Calculated properties

- rhombohedral MoTa4 (No. 166): DFT-LDA volume 17 Å^3/atom
- tetragonal ZnPtF4 (No. 82): vdW-DF3-opt1 volume 13 Å^3/atom
- monoclinic GeSi4C (No. 8): DFT (PBEsol) volume 17 Å^3/atom
- γ-MoC (P-6m2), +1% biaxial strain in the (0001) plane: PET-OMAD-S (machine-learned potential) volume 10 Å^3/atom